At the r2SCAN ΔSCF on r2SCAN+rVV10 geometries level, a surface Hf atom (bonded to 6 O, and to N of the adsorbate; 3.2 Å below the adsorbate-free surface's top heavy atom) beside intact adsorbed SiH3(NMe2) on amorphous HfO2 surface with OH at an areal density of 6.7 nm⁻² (coverage 0.84 × 10¹⁴ cm⁻²) (remark: its lab check passed, but had no case like this; one small patch, and a learned potential made the glass; its calibration, in a metal, may not carry over; less sure for a transition metal in a compound) shows a Hf 4f7/2 core-level binding energy (CLBE, from the surface's pre-adsorption vacuum level, aligned to one measured peak) of 20.77 eV.